First-principles data

compound  space group  case  method  result
tetragonal ScTi2Co3  P4/mmm, tetragonal  -  DFT (r2SCAN)  net magnetization 0.34 μB/atom
monoclinic InTeSe  P21/c, monoclinic  (100) slab  r2SCAN+rVV10  surface energy σ 0.17 J/m²